Calculated properties

| Compound | Symmetry | System | Theory | Remark | Result |
|---|---|---|---|---|---|
| BiSb5SeTe8 | Cm | sheet, 2 layers | mBEEF | doubtful | conduction band minimum below the vacuum level 4.5 eV |
| rhombohedral Rh2AgSn4 | R-3m | (10-11) surface plane, 3.6 Å film | r²SCAN | - | γ_surf 0.9 J/m² |
| monoclinic VTe3 | P21/m | isolated sheet, 2 layers | PBEsol+DMFT | - | maximum dynamically screened moment of a d shell in the paramagnetic state 0.956 μ_B; largest unscreened (instantaneous) d-shell local moment 2.088 μ_B; quasiparticle mass enhancement 1/Z 1.949 |
| LaCoIrGe2 | I-4m2 | (100) surface, 6.1 Å film | GGA-PBEsol | - | density of states within about 0.2 eV of the Fermi energy 0.720 states/eV per atom |
| tetragonal SrIr2Si2 | I4/mmm | neutral native iridium interstitial (Ir_i), 25-atom cell | GGA-PBEsol | - | density of states within about 0.4 eV of the Fermi energy 0.277 states/eV per atom |
| orthorhombic LiZrCu2Au2 | Imm2 | - | GGA-PBEsol | - | density of states within about 0.4 eV of the Fermi energy 0.569 states/eV per atom |
| WPt12 | Im-3 | neutral H interstitial, 26-atom cell, W-rich | r2SCAN+SOC | doubtful: it includes the strain energy of another functional's geometry | ΔEf 0.3 eV |
| TaMoSi2C4 | P3m1 | (11-20) surface, 6.3 Å film | GGA-PBEsol | - | γ_surf 2.3 J/m² |
| orthorhombic Ca2CdAsBi | Cmc21 | (1 0 0) surface plane, 8.9 Å film | DFT-LDA | - | conduction band minimum below the vacuum level 3.7 eV |
| tetragonal Ti5Ru3 | P4/mmm | - | HSE | doubtful: it includes the strain energy of another functional's geometry | formation energy per atom -0.7 eV per atom |
| orthorhombic SrCuO2 | Cmcm | rubidium replacing strontium (Rb_Sr), 1 in 8 | BEEF-vdW | - | density of states within about 0.4 eV of the Fermi energy 0.173 states/eV per atom |
| tetragonal Au8Ag | I4/mmm | (1 1 0) surface plane, 12.2 Å film | WC | - | density of states within about 0.2 eV of the Fermi energy 0.321 states/eV per atom |
| beta-TeI | C2/m | neutral Te vacancy (3-fold site), 24-atom cell, I-rich | r2SCAN+D3(BJ) | - | ΔEf -0.1 eV |
| monoclinic AgInSn3 | C2/m | (0 0 1) surface plane, 5.8 Å film | GGA-PBEsol | - | γ_surf 0.4 J/m² |
| triclinic Cu8GaAl2 | P-1 | gold replacing copper (Au_Cu) (site 3 of 4), 1 in 24 | GGA-PBEsol | - | density of states within about 0.4 eV of the Fermi energy 0.263 states/eV per atom |
| orthorhombic CoNi5 | Cmmm | (0 1 0) surface plane, 10.4 Å film | SevenNet-0 (machine-learned potential) | - | γ_surf 2.0 J/m² |